Calculated properties

Q: What does PBEsol on HSE06 geometries give for a vanadium-on-hafnium substitution in HfSiO<sub>4</sub> in No. 141 (charge -1, spin 1, about Cs symmetry, nucleus: V with 7 O at 2.01 to 2.28 Å, part of the defect and with the most spin) (remark: transition-metal guests' couplings missed their lab check; the orbital term is left out, and may be large)?
A: The isotropic ⁵¹V hyperfine coupling a is -136 MHz and the axial ⁵¹V hyperfine coupling b (A∥ = a + 2b) is 37.6 MHz.